Compound; Space group; Case; Functional; Remark; Result
Ga3PAs2; I-4m2; -; LDA; -; average volume per atom 21.5 Å3/atom
Gd2C; R-3m; -; r²SCAN; -; average volume per atom 23.6 Å3/atom
AgLi2LaBi2; P-3m1; -; PBEsol; -; enthalpy of formation -0.61 eV/atom
HgCd3S2Se2; R3m; -; PET-OMat-S (machine-learned potential); -; softest optical mode frequency at q = 0 (negative if unstable) 24.05 cm⁻¹
NbAlF3; Pm-3m; -; PBEsol; -; density of states within about 0.2 eV of the Fermi energy 1.198 states/eV per atom
Ga4Al3Sb4As3; R3m; -; HSE06; -; calculated VBM–CBM gap 0.39 eV
Nb2Co3Cu; R-3m; -; WC; -; density of states within about 0.2 eV of the Fermi energy 1.365 states/eV per atom
CrBO4; I-4; -; BLYP; -; maximum atom-resolved spin moment 0.944 Bohr magnetons
PuNi5; P6/mmm; -; r²SCAN; doubtful: the run may have ended in a false, metastable or unconverged electronic or spin state; "density of states within about 0.2 eV of the Fermi energy 1.147 states/eV per atom; spin polarisation near the Fermi level 7.61 %; maximum atom-resolved spin moment 4.482 Bohr magnetons"
RhPdNi2Ge2; P4mm; under uniaxial strain of +1.5% in the [100] direction; r²SCAN; -; calculated VBM–CBM gap 0.00 eV
Sc2Te3; Fddd; +1.2% shear, axes [100] and [001]; r²SCAN; -; "strain energy 0.397 meV per atom; shear stress σ_s 0.351 GPa"
LaCrC2; Amm2; spin-parallel state; SOGGA; -; maximum atom-resolved spin moment 1.355 Bohr magnetons
Cs3Ag2I; P4/mmm; under uniaxial strain of +3% in the [100] direction; HSE06; -; "c 13.79 angstrom; calculated density 4.114 g cm⁻³; average nearest-neighbor distance 3.995 angstrom; shortest center-to-vertex distance in the Ag coordination polyhedron 3.980 angstrom; distance from silver to the furthest atom in its first coordination sphere 4.741 angstrom; average transverse strain -0.567 %"
TbPtSb; F-43m; -; PBEsol; -; "density of states within about 0.2 eV of the Fermi energy 2.678 states/eV per atom; average v_F 0.346 10⁵ m/s; spin polarisation near the Fermi level -97.93 %; maximum atom-resolved spin moment 5.808 Bohr magnetons"
Cs2Ag2HfS4; C222; -; GW (G₀W₀@HSE06); -; calculated VBM–CBM gap 3.48 eV
Pb3Sn2SSe4; R3m; -; r²SCAN; -; enthalpy of formation -0.56 eV/atom